First-principles data

A zinc substitutional on selenium (Zn_Se) (site 2 of 2) in γ-InSe (1 in 14) was studied in HSE06+D3(BJ) (remark: doubtful: it includes the strain energy of another functional's geometry), where its substitution energy equals 3.6 eV.
The (112̄0) face of Sc₃HfC₂Sb₂ (space group P3m1, #156) (8.4 Å film) was studied in r2SCAN+SOC (remark: doubtful: it includes the strain energy of another functional's geometry), where its surface energy equals 1.5 J/m2.
A cadmium substitutional on indium (Cd_In) (next to 4 As) in In₄AlN₂As₃ (space group Cm, #8) (1 in 12) was studied in HSE06, where its density of states within about 0.4 eV of the Fermi level equals 0.101 states/eV per atom.
The (100) face of strontium palladium arsenide Sr₂Pd₄As₃ (space group I4̄m2, #119) (8.5 Å film) was studied in LDA, where its work function equals 4.1 eV.
The (110) face of Cr₄Rh₄Ni₅ intermetallic (space group I4/m, #87) (6.5 Å film) was studied in GGA-PBEsol, where its work function equals 4.4 eV.
Within HSE06, the (100) face of lanthanum nickel silver silicide LaNiAgSi₂ (space group P4/nmm, #129) (8.3 Å film) is found to have a theoretical band gap of 0.0 eV.
Within LDA, a tellurium substitutional on sulfur (Te_S) (next to 1 Ca and 3 Mo) in Chevrel phase CaMo₆S₈ (1 in 16) (remark: doubtful: it includes the strain energy of another functional's geometry) is found to have a substitution energy of 2.3 eV.
Within TM, a hafnium substitutional on zirconium (Hf_Zr) in ZrAu₂Al intermetallic (space group Fm3̄m, #225) (1 in 8) is found to have a density of states within about 0.4 eV of the Fermi level of 0.350 states/eV per atom.
A neutral vacancy on the silver sublattice (V_Ag) (site 2 of 2) in Pd₅Ag₄Zn intermetallic (space group P4/mmm, #123) (40-atom cell) was studied in GGA-PBEsol, where its density of states within about 0.4 eV of the Fermi level equals 0.539 states/eV per atom.
Within r2SCAN+rVV10, the tantalum nickel germanide TaNiGe (space group Pnma, #62) is found to have a volume of 14 Å³/atom.
Within r²SCAN, In substituting for Zn (site 2 of 3) in MgZnSe2 (space group P1) (1 in 6) is found to have a lattice constant a of 4.175 Å, a lattice constant b of 6.709 Å, a lattice constant c of 11.04 Å, a mean distance from the doped site to its 4 nearest neighbours of 2.744 Å and a change in volume per atom of 3.421 %.
A neutral silver interstitial defect (Agᵢ) in indium gallium zinc oxide InGaZnO₄ (space group R3m, #160) (28-atom cell, from the pure elements) was studied in LDA (remark: doubtful: it includes the strain energy of another functional's geometry), where its defect formation energy equals 4.2 eV.
Within GGA-PBEsol, a strontium substitutional on calcium (Sr_Ca) in CaNi₂P₂O₈ (space group R3̄, #148) (1 in 4) is found to have a net spin moment of the cell of 0.000 μB and a largest spin moment on one atom of 1.570 μB.
the cesium calcium iodide CsCaI₃ (space group R3̄c, #167) was studied in GGA-PBEsol, where its theoretical smallest direct gap equals 3.783 eV.
Within N12-SX, the (100) surface of MgSeO4 (space group I-4) (13.5 Å film) is found to have a theoretical band gap of 5.5 eV.
Within HSE06, the (010) face of Cs₂GeSeTe (space group P2₁/m, #11) (4.4 Å film) (remark: doubtful: it includes the strain energy of another functional's geometry) is found to have a surface energy of 0.1 J/m2.
Within HSE06, a neutral phosphorus antisite on the palladium site (P_Pd) (10-fold site) in yttrium palladium phosphide Y₂Pd₆P₃ (space group P31m, #157) (33-atom cell) is found to have a density of states within about 0.4 eV of the Fermi level of 0.330 states/eV per atom.
Within N12, Si substituting for In (next to 4 P) in In3Ga3P2As4 (space group P3m1) (1 in 9) is found to have a theoretical gap between filled and empty levels of 0.000 eV.
Au substituting for Sn in Sr3Sn2O7 (space group Cmcm) (1 in 4) was studied in r²SCAN (remark: doubtful: the cell's symmetry or starting geometry may have kept it from a lower structure), where its substitution energy equals 6.5 eV.
Within r²SCAN, the (100) face of GeSiC (space group I4₁md, #109) (10.0 Å film) is found to have a surface energy of 1.2 J/m2.
Within r²SCAN, a neutral vacancy on the gallium sublattice (V_Ga) (site 2 of 3) in ordered Ga₀.₆₂₅Al₀.₃₇₅Sb (space group Amm2, #38) (32-atom cell, from the pure elements) (remark: doubtful) is found to have a defect formation energy of 2.6 eV.
The (001) face of iron chromium sulfide FeCr₂S₄ (space group C2/m, #12) (15.3 Å film) was studied in GGA-PBEsol (remark: doubtful: the result may have an error that comes from the set-up or the analysis), where its work function equals 5.0 eV.
Within HSE06, a neutral nitrogen interstitial defect (Nᵢ) in Ir₃CuAl₄ intermetallic (space group P4/mmm, #123) (32-atom cell, from the pure elements) (remark: doubtful: it includes the strain energy of another functional's geometry) is found to have a defect formation energy of 0.7 eV.
Within r²SCAN, the (112̄0) face of InB₃N₄ (space group P3m1, #156) (6.9 Å film) is found to have an electron affinity of 4.6 eV.
Within HSE06, a palladium substitutional on gold (Pd_Au) (6-fold site) in Ni₂AuIn₂ intermetallic (space group P3m1, #156) (1 in 6) (remark: doubtful: it includes the strain energy of another functional's geometry) is found to have a substitution energy of -0.1 eV.
Se substituting for Sb (site 2 of 2) in In3AlAs2Sb2 (space group P3m1) (1 in 8) was studied in PET-MAD-S 1.6+D3(BJ) (machine-learned potential), where its substitution energy equals -0.8 eV.
Within HSE12s, Cd substituting for Mg in Mg2ZnGa9 (space group P4/mmm) (1 in 4) is found to have a density of states within about 0.4 eV of the Fermi level of 0.326 states/eV per atom.
Within r²SCAN, the (010) surface of HgZn2O3 (space group Fdd2) (15.3 Å film) is found to have an ionization energy of 5.7 eV.
Within LDA, the (010) surface of CoSn4 (space group Ccce) (5.7 Å film) is found to have a theoretical band gap of 0.0 eV.
Within r2SCAN+rVV10, a neutral vacancy on the tantalum sublattice (V_Ta) in tantalum carbide TaC (space group I4/mmm, #139) (under -1.6% of biaxial strain in the (001) plane, 32-atom cell, C-rich) (remark: doubtful: it includes the strain energy of another functional's geometry) is found to have a defect formation energy of 2.3 eV.
Within SOGGA11, a sodium substitutional on magnesium (Na_Mg) (site 1 of 2) in cesium magnesium hydride CsMgH₃ (space group R3̄m, #166) (8.33% Na) is found to have a theoretical widest gap near the Fermi level of 2.414 eV and a theoretical gap between filled and empty levels of 0.000 eV.
ordered GdNi₄Si₀.₅Ge₀.₅ (space group Immm, #71) was studied in r²SCAN, where its density of states within about 0.4 eV of the Fermi level equals 0.612 states/eV per atom, its spin polarisation near the Fermi level equals 6.34 %, its shear modulus (Hill average) equals 72.64 GPa, its Young's modulus (Hill average) equals 189.6 GPa, its highest zone-centre vibration of the computed cell equals 382.2 cm⁻¹ and its largest spin moment on one atom equals 7.074 μB.